Simulation summary

(111) cleavage through a layer of substitutional Cr on Rh sites in Rh (space group Fm-3m, cubic) (Γ_Cr = 4.0 nm⁻² (1 per 4 primitive 2D cells), cell charge q = 0, cleaved between atomic planes spaced by 2.19 Å) was studied in r²SCAN+rVV10 on r²SCAN geometries (remark: not checked against measurements; r2SCAN probably overstates the clean faces' magnetism), where its change in the rigid work of separation per Cr atom (from the pure crystal's) equals 0.05 eV, its peak traction (in rigid separation, estimated at r2SCAN's peak opening) equals 36.5 GPa and its relative change in the peak traction (from the pure crystal's, estimated at r2SCAN's peak opening) equals -1.5 %.